When one CO molecule in SiO₂ (amorphous, low density) is calculated with r2SCAN+rVV10 (remark: not checked against measurements; the glass is a bond-switching model), the barrier to permeation (highest point of the easiest path through the glass, relative to the free gas, median over 5 cells) is -0.14 eV, the barrier to permeation with zero-point energy (highest point of the easiest path through the glass, relative to the free gas, median over 5 cells) is -0.11 eV, the barrier to diffusion (highest point of the easiest path through the glass, relative to the lowest site, median over 5 cells) is 0.19 eV and the barrier to diffusion with zero-point energy (highest point of the easiest path through the glass, relative to the lowest site, median over 5 cells) is 0.19 eV.
We ran r2SCAN on r2SCAN+rVV10 geometries on one NH3 molecule in amorphous organosilicate dielectric (SiCOH) averaging 0.67 methyl groups per silicon atom (simulated as Si₂₇C₁₈O₄₅H₅₄) (at one cell's bottleneck, centred 1.74 Å from the nearest atom of the undisturbed glass, closest contact H to H 2.08 Å) (remark: not checked against measurements; the glass is a bond-switching model; a lower path may be missing; the top is approximate, as no saddle converged) and found that its barrier to permeation (highest point of the easiest path through the glass, relative to the free gas) is 0.29 eV and its barrier to diffusion (highest point of the easiest path through the glass, relative to the lowest site) is 0.58 eV.